According to r2SCAN, InAs3O9 (Cc) has an electric field gradient (EFG) Vzz at indium nuclei of 2.92 ×10²¹ V/m², an EFG asymmetry parameter η at the In site of 0.60, an abs(CQ) for In of 54.4 MHz and a highest In NQR frequency of 8.80 MHz.